Crystal & Symmetry & Method & Result & lab value \\
\hline
monoclinic Na$_2$Zn$_2$O$_3$ & P2$_1$/c & r2SCAN & mass per unit volume 4.20 g cm⁻³; energy relative to competing phases 6 meV/atom; cohesive energy 3.52 eV/atom & - \\
orthorhombic SrCaPb & Pnma & r2SCAN & mass per unit volume 5.20 g cm⁻³; energy relative to competing phases -34 meV/atom; cohesive energy 3.00 eV/atom & - \\
Ti3MnCo4 & R-3m & r2SCAN & mass per unit volume 6.97 g cm⁻³; energy relative to competing phases -5 meV/atom; cohesive energy 4.93 eV/atom; DOS at E$_F$ 0.40 per eV per atom & - \\
Mg2TiO4 & C2/m & r2SCAN & mass per unit volume 3.29 g cm⁻³; energy relative to competing phases 129 meV/atom; cohesive energy 5.82 eV/atom & Mg2TiO4 (cubic, Fd-3m): density = 3520 kg/m³ \\
tetragonal Ba$_2$CdGa$_7$ & P$\bar{4}$m2 & r2SCAN & mass per unit volume 6.32 g cm⁻³; energy relative to competing phases 8 meV/atom; cohesive energy 2.98 eV/atom; DOS at E$_F$ 0.31 per eV per atom & - \\
orthorhombic WMo$_5$ & Cmmm & r2SCAN & mass per unit volume 11.71 g cm⁻³; energy relative to competing phases 5 meV/atom; cohesive energy 6.01 eV/atom; DOS at E$_F$ 0.52 per eV per atom & - \\
monoclinic ScZr$_2$N$_3$ & C2/m & r2SCAN & mass per unit volume 6.31 g cm⁻³; energy relative to competing phases 5 meV/atom; cohesive energy 7.00 eV/atom; DOS at E$_F$ 0.26 per eV per atom & - \\
hexagonal LaAgF$_4$ & P$\bar{6}$ & r2SCAN & mass per unit volume 6.12 g cm⁻³; energy relative to competing phases 17 meV/atom; cohesive energy 5.09 eV/atom & - \\
hexagonal YV$_3$Co$_3$Sn$_6$ & P6mm & r2SCAN & mass per unit volume 8.18 g cm⁻³; energy relative to competing phases 74 meV/atom; cohesive energy 4.14 eV/atom; DOS at E$_F$ 0.41 per eV per atom & - \\
tetragonal K$_2$MnBr$_5$ & I4mm & r²SCAN+rVV10 & mass per unit volume 3.37 g cm⁻³; energy relative to competing phases 41 meV/atom; cohesive energy 3.04 eV/atom & - \\
monoclinic LaCrSbO$_6$ & Cc & r²SCAN+U & mass per unit volume 5.65 g cm⁻³; energy relative to competing phases 22 meV/atom & - \\
monoclinic Ti$_5$NbC$_5$ & C2/m & r2SCAN & mass per unit volume 5.25 g cm⁻³; energy relative to competing phases 33 meV/atom; cohesive energy 7.07 eV/atom; DOS at E$_F$ 0.34 per eV per atom & - \\
monoclinic MnFeSi$_2$ & P2$_1$ & r2SCAN & mass per unit volume 6.10 g cm⁻³; energy relative to competing phases 40 meV/atom; cohesive energy 4.60 eV/atom; DOS at E$_F$ 0.50 per eV per atom & - \\
orthorhombic BaYCuS$_3$ & Cmcm & r2SCAN & mass per unit volume 4.61 g cm⁻³; energy relative to competing phases -59 meV/atom; cohesive energy 5.14 eV/atom & - \\
monoclinic Al$_4$GeO$_8$ & C2/m & r2SCAN & mass per unit volume 3.99 g cm⁻³; energy relative to competing phases 13 meV/atom; cohesive energy 6.10 eV/atom & Al4GeO8 (phase not stated): density = 3.63 g/cm³ \\
NbRu & P4/mmm & r2SCAN & mass per unit volume 10.21 g cm⁻³; energy relative to competing phases 80 meV/atom; cohesive energy 6.59 eV/atom; DOS at E$_F$ 1.12 per eV per atom & - \\
LiAlSe2 & Pna2_1 & r2SCAN & mass per unit volume 3.42 g cm⁻³; energy relative to competing phases -101 meV/atom; cohesive energy 3.82 eV/atom & - \\
rhombohedral Y$_6$IrO$_{12}$ & R$\bar{3}$ & r2SCAN & mass per unit volume 5.95 g cm⁻³; energy relative to competing phases -24 meV/atom; cohesive energy 6.73 eV/atom & - \\
monoclinic ZrTe$_3$ & P2$_1$/m & rev-vdW-DF2 & mass per unit volume 6.77 g cm⁻³; energy relative to competing phases -29 meV/atom; DOS at E$_F$ 0.32 per eV per atom & density = 6970 kg/m³ \\
orthorhombic ordered Hf$_{0.5}$Ti$_{0.5}$Ge$_2$ & Amm2 & r2SCAN & mass per unit volume 8.44 g cm⁻³; energy relative to competing phases 52 meV/atom; cohesive energy 4.86 eV/atom; DOS at E$_F$ 0.27 per eV per atom & - \\
MgAl2GeN4 & I-42m & r2SCAN & mass per unit volume 3.89 g cm⁻³; energy relative to competing phases 38 meV/atom; cohesive energy 5.14 eV/atom & - \\
BaAsF & P21/m & r²SCAN+rVV10 & mass per unit volume 4.93 g cm⁻³; energy relative to competing phases 100 meV/atom; cohesive energy 4.58 eV/atom & - \\
Zr6AlO & R-3 & r2SCAN & mass per unit volume 6.19 g cm⁻³; energy relative to competing phases 88 meV/atom; DOS at E$_F$ 0.86 per eV per atom & - \\
SrCu2O3 & Cmmm & r2SCAN & mass per unit volume 5.51 g cm⁻³; energy relative to competing phases 8 meV/atom; cohesive energy 4.56 eV/atom & - \\